Calculated properties

Calculations on the Nb-Pd compound Nb2Pd in P4/nmm with r²SCAN+rVV10 yield a formation energy of -0.24 eV per atom.

When CdGeAs2 (I-42d) is measured, the formation enthalpy is -64.8 kJ/mol. With PBEsol, we obtain for cadmium germanium arsenide in Amm2 a formation energy of 0.04 eV per atom.

Calculations on cesium hexafluorocobaltate(IV) in Fm-3m with PBEsol (remark: doubtful) yield a formation energy of -2.31 eV per atom.

With PET-OMat-S (machine-learned potential), we obtain for the Pd-Co compound PdCo4 in I4/m a formation energy of 0.05 eV per atom.

With LDA, we obtain for Ca2ScBiSn2O9 in Cmmm (remark: doubtful: it includes the strain energy of another functional's geometry) a formation energy of -2.45 eV per atom.

Calculations on Nb2Zr2Se7Te in Pm with vdW-DF (remark: doubtful: it includes the strain energy of another functional's geometry) yield a formation energy of -1.04 eV per atom.

With MACE-MPA-0 (machine-learned potential), we obtain for the Mg-Cd-Sc-In compound MgCd2Sc6In3 in C2/m a formation energy of -0.35 eV per atom.

With r2SCAN, we obtain for CdGa2S2Se2 in P1 a formation energy of -0.80 eV per atom.

With TM, we obtain for Ti3MnFe2 in P4/mmm a formation energy of -0.37 eV per atom.

With r²SCAN+rVV10, we obtain for BaZrGeO5 in C2/c (remark: doubtful: it includes the strain energy of another functional's geometry) a formation energy of -3.03 eV per atom.

With PBEsol, we obtain for the Y-Fe-Bi compound Y6FeBi2 in P-62m a formation energy of -0.49 eV per atom.

With MS1, we obtain for titanium tantalum vanadium nitride (Ti2TaVN2) in P4mm a formation energy of -1.15 eV per atom.

With PET-OMat-S (machine-learned potential), we obtain for zirconium tantalum gallium carbide (Zr3TaGa2C2) in P-3m1 a formation energy of -0.72 eV per atom.

Calculations on the Mg-Ru-In compound Mg3Ru2In2 in R-3m with r2SCAN yield a formation energy of -0.13 eV per atom.

With HSE06, we obtain for the Zr-Ti-Sn-Ga compound Zr3Ti3Sn2Ga in P-62m a formation energy of -0.55 eV per atom.

Calculations on BiSb3S2Se2Te2 in Cm with rev-vdW-DF2 yield a formation energy of -0.29 eV per atom.